Calculated properties

compound  symmetry  functional  result  expt.
PbHgBa  P3m1  DFT (r2SCAN)  energy of formation -0.6 eV/atom  -
VSr3HO4  Pmmm  DFT (r2SCAN)  energy of formation -2.6 eV/atom  -
RhMoP  P-62m  DFT (PBE)  volume 14 Å³/atom  -
Li2NiCu2Zn  C2/m  DFT (r2SCAN)  bulk modulus 86 GPa  -
Al2CuNaTe4  I-4  HSEsol  theoretical band gap 2.3 eV  -
PtK2P4  C2/m  DFT (r2SCAN)  net moment 0.0 μB/atom  -
BeIrGe  Pnma  DFT (r2SCAN)  net moment 0.0 μB/atom  -
NaF  Pm-3m  r2SCAN+D3  density 3.28 g/cm³  NaF (villiaumite, Fm-3m): density 2.78 g/cm³
MoCoLa2O6  P21/c  r2SCAN+U  volume 13 Å³/atom  -
wolframite-type TaGaO4  -  r2SCAN+rVV10  energy of formation -2.7 eV/atom  -
Mg2SbN3  Cm  DFT (r2SCAN)  net moment 0.0 μB/atom  -
MoNpB4  Cmmm  DFT (r2SCAN)  volume 11 Å³/atom  -